Simulation summary

crystal	symmetry	system	method	remark	top zone-centre optical mode [cm^-1]
TlScF$_6$	R$\bar{3}$	pressurized to 10 GPa	DFT-PBEsol	without LO-TO splitting	590